{"compound": "wurtzite AlN", "space_group": "P63mc", "system": "B on Al's site next to Li on Al's site, charge 0, spin 1, about C1 symmetry, nucleus: Al with 4 N at 1.87 to 1.96 Å, 1.96 Å from the atom with the most spin", "method": "r2SCAN on HSE06 geometries", "remark": "the isotropic part lacks core polarization", "²⁷Al Fermi contact coupling A_iso [MHz]": -12.7, "²⁷Al dipolar hyperfine coupling b (A∥ = a_iso + 2b) [MHz]": 0.30}